Calculated properties

| Formula | Space group | Functional | Near-Fermi-level density of states (DOS, window half-width ≈ 0.4 eV) [states/eV per atom] |
|---|---|---|---|
| Rh2Pd | I4/mmm, no. 139 | DFT-LDA | 1.637 |